Simulation summary

formula	space group	functional	result	experiment
TlSnAs2	P3m1	DFT (r2SCAN)	formation energy 0.09 eV atom⁻¹	-
HfO$_2$	P6$_3$/mmc	hybrid DFT (HSE06)	theoretical minimum direct band gap 6.61 eV	HfO2 (phase not stated): smallest direct gap 5.9 eV
Ru$_4$SbTe$_7$	R3	vdW-DF-cx	net magnetic moment μ 0.00 Bohr magnetons per atom	-
AuAsO$_4$	C2/c	r2SCANh	volume per atom 15.3 Å^3/atom	-